{"compound": "CoNiSi4", "space_group": "Pmmn", "system": "(100) surface, 7.6 Å film", "method": "DFT (LDA)", "WF [eV]": 5.15}
{"compound": "Mg₃Au(0001) slab", "space_group": "P6₃/mmc, hexagonal", "system": "17.0 Å thick film", "method": "DFT (PBEsol)", "WF [eV]": 3.33}
{"compound": "ordered W₀.₆Mo₀.₄(010) slab", "space_group": "Fmmm, orthorhombic", "system": "8.9 Å thick film", "method": "DFT (PBEsol)", "WF [eV]": 4.85}
{"compound": "TaNiAl₂(100) slab", "space_group": "I4̄m2, tetragonal", "system": "3.8 Å thick film", "method": "DFT (PBE)", "WF [eV]": 4.02}
{"compound": "LaAgAl₃(100) slab", "space_group": "I4mm, tetragonal", "system": "13.1 Å thick film", "method": "DFT (PBE)", "WF [eV]": 3.93}
{"compound": "ReSTe(001) slab", "space_group": "F4̄3m, cubic", "system": "10.0 Å thick film", "method": "DFT (PBEsol)", "WF [eV]": 4.67}
{"compound": "ZrWC2", "space_group": "P-6m2", "system": "(11-20) surface, 9.1 Å film", "method": "DFT (r2SCAN)", "WF [eV]": 3.39}
{"compound": "CuAl2-type CrSb₂(101) slab", "system": "10.8 Å thick film", "method": "DFT (PBE)", "WF [eV]": 4.35}
{"compound": "TiNiS₂(010) slab", "space_group": "Imm2, orthorhombic", "system": "11.2 Å thick film", "method": "DFT (LDA)", "WF [eV]": 5.12}
{"compound": "RuIr(112̄0) slab", "space_group": "R3̄m, rhombohedral", "system": "6.7 Å thick film", "method": "DFT (r2SCAN)", "WF [eV]": 4.45}
{"compound": "TaIrSi(010) slab", "space_group": "Pnma, orthorhombic", "system": "7.6 Å thick film", "method": "DFT (PBEsol)", "WF [eV]": 4.95}
{"compound": "HfTe₂", "space_group": "P3̄m1, trigonal", "system": "two-dimensional crystal, 3L", "method": "RPBE", "WF [eV]": 4.65}